Simulation summary

NiGeIrO6 (#163); r2SCAN+U; pressure coefficient of the band gap dE_g/dP -12.2 meV/GPa; calculated dE_g/d ln V 1.84 eV; calculated direct-gap volume deformation potential aV 1.62 eV; d ln M/d ln V 0.47; bulk modulus under hydrostatic loading 150 GPa
monoclinic VInO4 (#12); r2SCAN; pressure coefficient of the band gap dE_g/dP 9.1 meV/GPa; calculated dE_g/d ln V -1.19 eV; calculated direct-gap volume deformation potential aV -2.33 eV; bulk modulus under hydrostatic loading 132 GPa [observed: VInO4 (CrVO4-type, Cmcm): bulk modulus 69 GPa; VInO4 (phase II): pressure slope of the gap 13.5 meV/GPa (optical absorption)]
RuRhSr2O6 (#148); r2SCAN; pressure coefficient of the band gap dE_g/dP -1.0 meV/GPa; calculated dE_g/d ln V 0.18 eV; calculated direct-gap volume deformation potential aV -0.75 eV; d ln M/d ln V 0.15; bulk modulus under hydrostatic loading 179 GPa
MoY2Ba3O9 (#71); r2SCAN; pressure coefficient of the band gap dE_g/dP -29.0 meV/GPa; calculated dE_g/d ln V 3.79 eV; calculated direct-gap volume deformation potential aV 3.83 eV; bulk modulus under hydrostatic loading 131 GPa
V4CaO9 (#85); r2SCAN+U; pressure coefficient of the band gap dE_g/dP -21.1 meV/GPa; calculated dE_g/d ln V 1.07 eV; calculated direct-gap volume deformation potential aV 1.05 eV; d ln M/d ln V 0.17; bulk modulus under hydrostatic loading 50.7 GPa
Hg2GeSiP4 (#82); r2SCAN; pressure coefficient of the band gap dE_g/dP 87.5 meV/GPa; calculated dE_g/d ln V -6.98 eV; calculated direct-gap volume deformation potential aV -7.13 eV; bulk modulus under hydrostatic loading 79.7 GPa
Fe3NaO5 (#58); r2SCAN+U; pressure coefficient of the band gap dE_g/dP -14.9 meV/GPa; calculated dE_g/d ln V 1.93 eV; calculated direct-gap volume deformation potential aV 0.67 eV; d ln M/d ln V 0.08; bulk modulus under hydrostatic loading 129 GPa
TeSe2 (#166); r2SCAN+rVV10; pressure coefficient of the band gap dE_g/dP -95.9 meV/GPa; calculated dE_g/d ln V 2.54 eV; calculated direct-gap volume deformation potential aV 3.86 eV; bulk modulus under hydrostatic loading 26.5 GPa